With DFT-r2SCAN, we obtain for TaNbVMo [Imm2, No. 44] an average atomic basin volume of tantalum from Bader analysis of 17.4 Å^3, an average atomic basin volume of niobium from Bader analysis of 16.6 Å^3, an average atomic basin volume of vanadium from Bader analysis of 12.5 Å^3 and an average atomic basin volume of molybdenum from Bader analysis of 18.6 Å^3.